First-principles data

## V2Ga3 (space group P-1)
DFT (r2SCAN) results
lattice parameter a: 3.401 Å
b-axis length: 4.843 Å
cell parameter along the c axis: 4.940 Å
crystal density: 7.230 g/cm³
mean nearest-neighbor separation: 2.603 Å

## α-Ti
SG4 results
remark: doubtful: the average over energy may be far from the value at the Fermi level itself, and can even change the other way
density of states within about 0.2 eV of the Fermi energy: 1.120 states/eV per atom